crystal	case	functional	remark	¹⁷O quadrupole coupling C_Q (eQV_zz/h) [MHz]	asymmetry parameter of the nuclear quadrupole interaction
a-InGaZnO4 cooled at a rate of 3 × 10¹² K/s	O atom (bonded to 3 In and 1 Zn; 3.40 Å from the defect) at interstitial H (charge -1; as a hydroxyl; nearest metals In at 2.5 Å, In at 2.5 Å, In at 2.7 Å, Zn at 2.8 Å and Zn at 2.8 Å)	DFT (r2SCAN)	such values missed their lab check; a learned potential made the glass; it may ionize in a larger cell; metals trap two of the electrons, and in HSE06 such forms are almost never as stable as charge +1; includes a lasting rearrangement of the glass	2.04	0.72